- MgCd2BeS4 (Pc): r2SCAN+rVV10 elastic shear modulus 25 GPa, Young's modulus 66 GPa
- SrMgTe2 (Pnma): r2SCAN+rVV10 elastic shear modulus 20 GPa, Young's modulus 52 GPa